{"formula": "hydroxylated (101) surface of α-cristobalite SiO2, 4.9 OH nm⁻², all single silanols", "case": "reaction O-Hf(OMe)3* + H2S → O-Hf(OMe)2(SH)* + MeOH (co-reactant's ligand exchange; following O-H* + Hf(OMe)4 → O-Hf(OMe)3* + MeOH; the grafted Hf is bonded to one O and one OH of the surface), cell cross-section 1.63 nm² parallel to the surface", "xc": "transition-state theory on r2SCAN+rVV10", "remark": "this method missed its lab check on barriers; the products lie above the transition state", "log10 of the rate of crossing the barrier in s⁻¹ (from the gas at 1 Torr, per free site, 200 °C)": 4.5, "log10 of the rate of crossing the barrier in s⁻¹ (from the gas at 1 Torr, per free site, 300 °C)": 4.1, "log10 of the rate of crossing the barrier in s⁻¹ (from the gas at 1 Torr, per free site, 400 °C)": 3.8, "log10 of the rate constant of crossing the barrier in s⁻¹ (from the adsorbed state, 100 °C)": 9.5, "log10 of the rate constant of crossing the barrier in s⁻¹ (from the adsorbed state, 200 °C)": 9.9, "log10 of the rate constant of crossing the barrier in s⁻¹ (from the adsorbed state, 300 °C)": 10.2}
{"formula": "mono-H-terminated Si(111), one H per top-layer Si", "case": "etch step (*Si)SiCl3 + HF(g) → *SiH + SiCl3F(g) (HF breaking the last Si-Si back bond), simulation cell with a 1.15 nm² cross-section parallel to the surface", "xc": "transition-state theory on ωB97M-V//r2SCAN+rVV10 with a CCSD(T) cluster correction", "remark": "r2SCAN+rVV10 missed its lab check on barriers", "log10 of the rate of crossing the barrier in s⁻¹ (from the gas at 1 Torr, per free site, 25 °C)": -30.0, "log10 of the rate of crossing the barrier in s⁻¹ (from the gas at 1 Torr, per free site, 250 °C)": -15.9, "log10 of the rate of crossing the barrier in s⁻¹ (from the gas at 1 Torr, per free site, 600 °C)": -8.3, "log10 of the rate constant of crossing the barrier in s⁻¹ (from the adsorbed state, 25 °C)": -23.4}